First-principles data

Formula	Theory	Shortest distance across [Å]	Interface dipole [eV]
R-3m Sb(01-15) on Pnma Sr2Si(001)	r2SCAN+rVV10	2.57	1.83